Computed values

## S at the Σ7 symmetric tilt GB with (321) boundary plane and [-111] rotation axis in fcc Ir, solute at the Ir site with the most free volume, 1 atom per 0.83 nm²
r2SCAN meta-GGA results
remark: this method missed its lab check
segregation energy from a substitutional site in bulk Ir (negative if bound): -2.04 eV

## Ti at the Ir(111)/Ti-terminated TiN(111) coincidence interface, 1 solute per 1.02 nm², 16:13 surface unit cell match, twist angle 13.9°, TiN strain 0.8% and 0.8%
RPBE results
remark: not checked against measurements; an idealized interface, with no sites tried inside the TiN
segregation energy from a substitutional site in bulk Ir (negative if bound) (most stable site): 0.15 eV